Simulation summary

PBEsol on r2SCAN+rVV10 geometries gives a free-standing (001) film of 6 cation layers cut from polar orthorhombic (Pca21) ZrO2 (polar axis c, 1×2 cell, with 2 × (OH⁻ added on the positive face and H⁺ added on the negative face), doped with 2 Gd for Zr and 1 O vacancy per 53 Å² cell, dopants in the outermost cation layer at the polarization's positive face) (remark: the same calculation in r2SCAN+rVV10 missed its lab check; includes a lasting rearrangement of the host; the doped film is only metastable with the dopants in the middle; includes a rearrangement of a face with the dopants in the middle) an energy of segregation from the middle of the film (negative if exothermic) of -0.150 eV per Gd.
r2SCAN+rVV10 gives a free-standing (101) film of 6 cation layers cut from anatase (I41/amd) TiO2 (2×1 cell, bare, doped with 2 Gd for Ti and 1 O vacancy per 39 Å² cell, dopants in the outermost cation layer) (remark: this method missed its lab check) an energy of segregation from the middle of the film (negative if exothermic) of -0.370 eV per Gd.
LDA on r2SCAN+rVV10 geometries predicts that a slab model of the monoclinic Hf₀.₅Zr₀.₅O₂ (001) surface (P21/c, free-standing, 6 cation layers) (planes alternating Hf and Zr, 2×1 in-plane supercell, unpassivated, 2 Gd substituting Hf plus 1 O vacancy per 53 Å² surface cell, dopants in the top cation layer at the lower-vacuum-level face of the undoped film) (remark: the same calculation in r2SCAN+rVV10 missed its lab check) has an energy of segregation from the middle of the film (negative if exothermic) of -0.953 eV per Gd.